MACE-MPA-0 (machine-learned potential) run on InAgCoCe2 in Pmc21, -2% biaxial strain parallel to (100) finished: energy relative to the unstrained structure = 4.378 meV/atom, avg. in-plane stress (+ = tension) = -1.510 GPa
PET-OMat-S (machine-learned potential) run on Cu4NH in P-43m, -1.2% biaxial strain in the (001) plane finished: energy relative to the unstrained structure = 0.092 meV/atom, avg. in-plane stress (+ = tension) = -0.212 GPa
PET-OMat-S (machine-learned potential) run on GeSi2N4 in Pm, +1.5% uniaxial strain along [010], other dimensions held finished: energy relative to the unstrained structure = 3.592 meV/atom, axial stress under uniaxial loading (tensile positive) = 6.683 GPa
PET-OMat-S (machine-learned potential) run on wurtzite indium monoantimonide, sheared by +1.5% between the [0001] and [11-20] axes finished: energy relative to the unstrained structure = 0.378 meV/atom, τ = 0.229 GPa